DFT results

Crystal  Symmetry  Theory  Electric field gradient Vzz at Li [×10²¹ V/m²]  Asymmetry parameter of the electric field gradient at Li  Modulus of the lithium nuclear quadrupole coupling e²Qq/h [MHz]  Highest ν_NQR(Li) [MHz]
Li2Cd5O5  C2/m  r²SCAN  -0.15  0.58  0.144  0.076